Relaxed structures from a DFT study of a free-standing 1.35 nm diameter [010] nanowire of PtSi (Pnma); 34 atoms per repeat

They can include metastable forms, forms that only their symmetry keeps from distorting, and reference structures, such as a clean host or a free molecule. Many lattices were held, and may come from another functional.

A wire (17 Pt and 17 Si atoms), relaxed in PBEsol:
34
Lattice="3.6133 0 0 0 24.4 0 0 -12.2 21.131" pbc="T F F"
Pt 2.71 7.878 4.683
Si 0.903 6.362 4.926
Si 2.71 4.298 5.832
Si 2.71 9.977 5.957
Pt 0.903 2.573 6.597
Pt 0.903 8.072 6.72
Pt 0.903 5.371 7.224
Pt 0.903 10.748 7.267
Si 2.71 1.51 7.704
Si 2.71 7.136 7.976
Si 0.903 3.533 8.773
Si 0.903 9.142 8.995
Pt 2.71 -0.111 9.356
Pt 2.71 5.32 9.521
Pt 2.71 10.937 9.481
Pt 2.71 2.636 10.045
Pt 2.71 8.048 10.266
Si 0.903 0.693 10.563
Si 0.903 11.807 10.723
Si 0.903 6.208 10.887
Si 2.71 9.928 11.76
Si 2.71 4.204 11.865
Pt 0.903 2.308 12.29
Pt 0.903 7.964 12.488
Pt 0.903 10.801 12.921
Pt 0.903 5.132 13.162
Si 2.71 1.631 13.646
Si 2.71 7.198 13.812
Si 0.903 9.389 14.832
Si 0.903 3.828 15.226
Pt 2.71 5.474 15.44
Pt 2.71 2.509 15.734
Pt 2.71 8.292 15.913
Si 0.903 6.602 16.642

A wire (17 Pt and 17 Si atoms), relaxed in r2SCAN:
34
Lattice="3.6133 0 0 0 24.4 0 0 -12.2 21.131" pbc="T F F"
Pt 2.71 7.932 4.635
Si 0.903 6.419 4.876
Si 2.71 4.252 5.799
Si 2.71 10.03 5.893
Pt 0.903 2.486 6.579
Pt 0.903 8.049 6.72
Pt 0.903 5.315 7.142
Pt 0.903 10.761 7.212
Si 2.71 1.433 7.681
Si 2.71 7.151 7.971
Si 0.903 3.497 8.729
Si 0.903 9.21 8.979
Pt 2.71 -0.164 9.359
Pt 2.71 5.327 9.502
Pt 2.71 11.023 9.507
Pt 2.71 2.617 10.01
Pt 2.71 8.077 10.243
Si 0.903 0.621 10.57
Si 0.903 11.857 10.806
Si 0.903 6.196 10.881
Si 2.71 9.946 11.731
Si 2.71 4.154 11.851
Pt 0.903 2.232 12.287
Pt 0.903 7.897 12.506
Pt 0.903 10.725 12.944
Pt 0.903 5.064 13.141
Si 2.71 1.596 13.668
Si 2.71 7.271 13.876
Si 0.903 9.592 15.033
Si 0.903 3.838 15.248
Pt 2.71 5.518 15.467
Pt 2.71 2.518 15.738
Pt 2.71 8.361 15.958
Si 0.903 6.602 16.685
